Calculated properties

At the r²SCAN ΔSCF on r²SCAN+rVV10 geometries level, a surface Si atom (bonded to 3 N and H; 0.4 Å below the adsorbate-free surface's top heavy atom; one of 2 alike) beside reacted B2H6 (split into B2H5 (on N and Si) and H (on Si)) on clean β-Si3N4(0001) slab (adsorbed at an areal density of 0.67/nm²) (remark: its lab check passed, but had no case like this; the surface is metastable, as it has a lower form; other products may be lower) shows a core-level Si 2p3/2 binding energy (from the vacuum level of the adsorbate-free surface, calibrated to one measured line) of 107.12 eV, a core-level Si 2p3/2 binding-energy shift (relative to the substrate's own line) of 0.32 eV, an initial-state part of the Si 2p3/2 shift (relative to the substrate's own line) of 0.35 eV and a final-state (screening) part of the Si 2p3/2 shift (relative to the substrate's own line) of -0.03 eV.

At the PBEsol ΔSCF on r²SCAN+rVV10 geometries level, a Si atom (bonded to 4 C) of intact adsorbed SiMe4 on clean monoclinic HfO2(001) slab (adsorbed at an areal density of 0.95/nm²) (remark: its lab check passed, but had no case like this; the surface is metastable, as it has a lower form) shows a core-level Si 2p3/2 binding energy (from the vacuum level of the adsorbate-free surface, calibrated to one measured line) of 105.71 eV.

According to HSE06 ΔSCF on r²SCAN+rVV10 geometries, a Si atom (in ClH2Si; bonded to 2 H and Cl, and to P of the surface) of reacted SiH2Cl2 (split into ClH2Si (on P) and Cl (on In)) on clean InP(110) surface (adsorbed at an areal density of 0.68/nm²) (remark: its lab check passed, but had no case like this; other products may be lower) has a core-level Si 2p3/2 binding energy (from the vacuum level of the adsorbate-free surface, calibrated to one measured line) of 106.55 eV.

According to HSE06 ΔSCF on r²SCAN+rVV10 geometries, a Si atom (bonded to 3 C and N) of intact adsorbed SiMe3(NMe2) on (0001) surface of AlN with three fluorine atoms for every four outermost aluminum atoms (adsorbed at an areal density of 1.00/nm²) (remark: its lab check passed, but had no case like this; the slab has an unscreened polarization field; the slab's own field lowers the top's lines by roughly 0.55 eV against the substrate's; a bond of the surface opens) has a core-level Si 2p3/2 binding energy (from the vacuum level of the adsorbate-free surface, calibrated to one measured line) of 106.90 eV.

At the PBEsol ΔSCF on r²SCAN+rVV10 geometries level, a Si atom (bonded to N and 3 C) of intact adsorbed SiMe3(NMe2) on bare Pd(111) (coverage 0.95 per nm²) (remark: its lab check passed, but had no case like this) shows a core-level Si 2p3/2 binding energy (from the Fermi level, calibrated to one measured line) of 100.55 eV.

According to PBEsol ΔSCF on r²SCAN+rVV10 geometries, a Si atom (in Cl3Si; bonded to 3 Cl, and to C of the surface) of reacted SiCl4 (split into Cl3Si (on C and Si) and Cl (on Si)) on unterminated 4H-SiC(11-20) surface (adsorbed at an areal density of 0.93/nm²) (remark: its lab check passed, but had no case like this; other products may be lower; less sure, as electrons probably drifted into a level that the hole pulls down) has a core-level Si 2p3/2 binding energy (from the vacuum level of the adsorbate-free surface, calibrated to one measured line) of 108.44 eV and a core-level Si 2p3/2 binding-energy shift (relative to the substrate's own line) of 2.87 eV.

At the r²SCAN ΔSCF on r²SCAN+rVV10 geometries level, a Si atom (in Cl5Si2; bonded to 2 Cl and Si, and to S of the surface) of the adsorbed product of the step S-H* + Si2Cl6 → S-Si(SiCl3)Cl2* + HCl (SiCl3 = trichlorosilyl) on zinc-blende ZnS(110), with one H2S for each top Zn, a third of them split into SH and H (coverage 0.82 per nm²) (remark: its lab check passed, but had no case like this; the surface is metastable, as it has a lower form; the product may have lower forms) shows a core-level Si 2p3/2 binding energy (from the vacuum level of the adsorbate-free surface, calibrated to one measured line) of 106.97 eV.

According to PBEsol ΔSCF on r²SCAN+rVV10 geometries, a Si atom (bonded to 3 Cl and Si, and to N of the surface) of intact adsorbed Si2Cl6 on clean GaN(10-10) surface (adsorbed at an areal density of 1.01/nm²) (remark: its lab check passed, but had no case like this; partly dissociated, with a bond stretched by over 18%; at best metastable, as a reacted form is lower) has a core-level Si 2p3/2 binding energy (from the vacuum level of the adsorbate-free surface, calibrated to one measured line) of 107.62 eV.

At the HSE06 ΔSCF on r²SCAN+rVV10 geometries level, a surface Si atom (bonded to 3 Si, and to C of the adsorbate; 2.0 Å below the adsorbate-free surface's top heavy atom) beside reacted InMe3 (split into C2H6BrIn (with Br from the slab, with no bond to the surface) and CH3 (on Si)) on Si(100)-(2×1), with one Br on each dimer atom (coverage 0.85 per nm²) (remark: its lab check passed, but had no case like this; other products may be lower) shows a core-level Si 2p3/2 binding energy (from the vacuum level of the adsorbate-free surface, calibrated to one measured line) of 104.87 eV and a core-level Si 2p3/2 binding-energy shift (relative to the substrate's own line) of 0.06 eV.

At the PBEsol ΔSCF on r²SCAN+rVV10 geometries level, a surface Si atom (bonded to 3 Ge, and to O of the adsorbate; 3.3 Å below the adsorbate-free surface's top heavy atom) beside reacted RuO4 (split into O2Ru (on Ge and Si), O (on Ge and Si) and O (on Si)) on Si0.5Ge0.5(100)-(2×1), with one Cl on each dimer atom (coverage 0.82 per nm²) (remark: its lab check passed, but had no case like this; one random arrangement of the alloy; other products may be lower) shows a core-level Si 2p3/2 binding energy (from the vacuum level of the adsorbate-free surface, calibrated to one measured line) of 106.26 eV and a core-level Si 2p3/2 binding-energy shift (relative to the substrate's own line) of 0.90 eV.

At the HSE06 ΔSCF on r²SCAN+rVV10 geometries level, a Si atom (in C4H12NSi; bonded to 2 H and N, and to O of the surface) of the adsorbed product of the step O-H* + SiH2(NEt2)2 → O-SiH2(NEt2)* + HNEt2 on hydroxylated wurtzite ZnO(10-10) with 3.0 on-top OH, 3.0 μ-OH and 3.0 H2O per square nanometre (adsorbed at an areal density of 0.75/nm²) (remark: its lab check passed, but had no case like this; the product may have lower forms) shows a core-level Si 2p3/2 binding energy (from the vacuum level of the adsorbate-free surface, calibrated to one measured line) of 105.53 eV.

At the PBEsol ΔSCF on r²SCAN+rVV10 geometries level, a surface Si atom (bonded to 4 O, and to O of the adsorbate; 1.5 Å below the adsorbate-free surface's top heavy atom) beside intact adsorbed SiPh(OMe)3 on SiO2 (amorphous, dried, strained and exposed Si, free OH: 1.4/nm²) (adsorbed at an areal density of 0.69/nm²) (remark: its lab check passed, but had no case like this; one small patch, and a learned potential made the glass; the surface is metastable, as it has a lower form; at best metastable, as a reacted form is lower) shows a core-level Si 2p3/2 binding energy (from the vacuum level of the adsorbate-free surface, calibrated to one measured line) of 109.14 eV and a core-level Si 2p3/2 binding-energy shift (relative to the substrate's own line) of 0.57 eV.

At the PBEsol ΔSCF on r²SCAN+rVV10 geometries level, a Si atom (in H2Si2; bonded to H and Si, and to 4 Ta of the surface; one of 2 alike) of reacted Si2H6 (split into H2Si2 (on Ta) and 4 × H (on Ta)) on bare Ta(110) (coverage 0.81 per nm²) (remark: its lab check passed, but had no case like this; other products may be lower) shows a core-level Si 2p3/2 binding energy (from the Fermi level, calibrated to one measured line) of 98.91 eV.

According to PBEsol ΔSCF on r²SCAN+rVV10 geometries, a surface Si atom (bonded to Si and Ti, and to N and Co of the adsorbate; 0.3 Å above the adsorbate-free surface's top heavy atom) beside reacted Co(CO)3(NO) (split into C3CoO3 (on Si and Ti), N (on Si and Ti) and O (on Si and Ti)) on bare (001) surface of C54-TiSi2 (adsorbed at an areal density of 0.64/nm²) (remark: its lab check passed, but had no case like this; the thin slab distorts; the surface is metastable, as it has a lower form; other products may be lower) has a core-level Si 2p3/2 binding energy (from the Fermi level, calibrated to one measured line) of 100.25 eV and a core-level Si 2p3/2 binding-energy shift (relative to the substrate's own line) of 1.09 eV.

At the HSE06 ΔSCF on r²SCAN+rVV10 geometries level, a Si atom (in C2H7NSi; bonded to H and N, and to 2 O of the surface) of the adsorbed product of the step O-H* + O-SiH(NMe2)2* → (O)2SiH(NMe2)* + HNMe2 (earlier: SiH(NMe2)3 binds at O-H and loses NMe2 as HNMe2) on hydroxylated (0001) surface of α-Al2O3 with a bridging OH density of 15.3 nm⁻² (adsorbed at an areal density of 0.73/nm²) (remark: its lab check passed, but had no case like this; the product may have lower forms) shows a core-level Si 2p3/2 binding energy (from the vacuum level of the adsorbate-free surface, calibrated to one measured line) of 105.64 eV.

At the RPBE ΔSCF on r²SCAN+rVV10 geometries level, a Si atom (in a molecule with no bond to the surface; bonded to 3 Cl and Si; one of 2 alike) of intact adsorbed Si2Cl6 on bare Ir(111) (coverage 0.98 per nm²) (remark: its lab check passed, but had no case like this; at best metastable, as a reacted form is lower; a charge-transfer final state, so the main line may lie higher) shows a core-level Si 2p3/2 binding energy (from the Fermi level, calibrated to one measured line) of 102.50 eV.

According to r²SCAN ΔSCF on r²SCAN+rVV10 geometries, a Si atom (in C3H9Si; bonded to 3 C, and to O of the surface) of reacted SiMe3Cl (split into C3H9Si (on O) and Cl (on Ga)) on hydroxylated β-Ga2O3(010), with 5.8 terminal OH and 5.8 bridging OH per nm² (coverage 0.73 per nm²) (remark: its lab check passed, but had no case like this; other products may be lower) has a core-level Si 2p3/2 binding energy (from the vacuum level of the adsorbate-free surface, calibrated to one measured line) of 106.37 eV.

According to RPBE ΔSCF on r²SCAN+rVV10 geometries, a surface Si atom (bonded to 4 Ni and Si, and to Ta of the adsorbate; 0.1 Å above the adsorbate-free surface's top heavy atom) beside reacted TaF5 (split into F4Ta (on Si) and F (on Si)) on bare, unpassivated NiSi(010) (space group No. 62, Pnma setting, b shortest) (adsorbed at an areal density of 0.89/nm²) (remark: its lab check passed, but had no case like this; the thin slab distorts; the surface is metastable, as it has a lower form; other products may be lower) has a core-level Si 2p3/2 binding energy (from the Fermi level, calibrated to one measured line) of 98.98 eV and a core-level Si 2p3/2 binding-energy shift (relative to the substrate's own line) of -0.70 eV.

At the r²SCAN ΔSCF on r²SCAN+rVV10 geometries level, a Si atom (bonded to 2 N and 2 C) of intact adsorbed SiMe2(NMe2)2 on uncovered (111) face of platinum (adsorbed at an areal density of 0.94/nm²) (remark: its lab check passed, but had no case like this) shows a core-level Si 2p3/2 binding energy (from the Fermi level, calibrated to one measured line) of 101.60 eV.

According to r²SCAN ΔSCF on r²SCAN+rVV10 geometries, a Si atom (in C3H9Si; bonded to 3 C, and to O of the surface) of the adsorbed product of the step SiMe3(NMe2) → SiMe3* + NMe2* on W(110) slab with a p(2×1) array of O adatoms in threefold-coordinated hollows (½ monolayer) (adsorbed at an areal density of 0.88/nm²) (remark: its lab check passed, but had no case like this; the product may have lower forms) has a core-level Si 2p3/2 binding energy (from the Fermi level, calibrated to one measured line) of 101.18 eV.

According to RPBE ΔSCF on r²SCAN+rVV10 geometries, a Si atom (bonded to 3 H and N) of intact adsorbed SiH3(NMe2) on uncovered (111) face of aluminum (adsorbed at an areal density of 0.91/nm²) (remark: its lab check passed, but had no case like this) has a core-level Si 2p3/2 binding energy (from the Fermi level, calibrated to one measured line) of 101.73 eV.

According to HSE06 ΔSCF on r²SCAN+rVV10 geometries, a Si atom (in Cl3Si; bonded to 3 Cl, and to Ge of the surface; one of 2 alike) of the adsorbed product of the step Si2Cl6 → SiCl3* + SiCl3* (SiCl3 = trichlorosilyl) on clean Ge(100)-p(2×2) with buckled dimers (adsorbed at an areal density of 0.78/nm²) (remark: its lab check passed, but had no case like this; the product may have lower forms) has a core-level Si 2p3/2 binding energy (from the vacuum level of the adsorbate-free surface, calibrated to one measured line) of 107.00 eV.

At the RPBE ΔSCF on r²SCAN+rVV10 geometries level, a Si atom (bonded to 3 H and N) of intact adsorbed SiH3(NMe2) on Mo(110) slab with a p(2×1) array of O adatoms in threefold-coordinated hollows (½ monolayer) (adsorbed at an areal density of 0.89/nm²) (remark: its lab check passed, but had no case like this; at best metastable, as a reacted form is lower) shows a core-level Si 2p3/2 binding energy (from the Fermi level, calibrated to one measured line) of 100.74 eV.

According to r²SCAN ΔSCF on r²SCAN+rVV10 geometries, a Si atom (bonded to 2 H, and to 3 Co of the surface; one of 2 alike) of intact adsorbed Si2H6 on uncovered (0001) face of cobalt (adsorbed at an areal density of 1.19/nm²) (remark: its lab check passed, but had no case like this; partly dissociated, with a bond stretched by over 18%; at best metastable, as a reacted form is lower) has a core-level Si 2p3/2 binding energy (from the Fermi level, calibrated to one measured line) of 99.81 eV.

At the RPBE ΔSCF on r²SCAN+rVV10 geometries level, a surface Si atom (bonded to 3 Co and 2 Si, and to Si of the adsorbate; level with the adsorbate-free surface's top heavy atom) beside reacted SiBr4 (split into Br2Si (on Co and Si) and 2 × Br (on Co and Si)) on bare CoSi2(111), ending in a Si-Co-Si trilayer (coverage 0.91 per nm²) (remark: its lab check passed, but had no case like this; other products may be lower) shows a core-level Si 2p3/2 binding energy (from the Fermi level, calibrated to one measured line) of 98.95 eV and a core-level Si 2p3/2 binding-energy shift (relative to the substrate's own line) of -0.54 eV.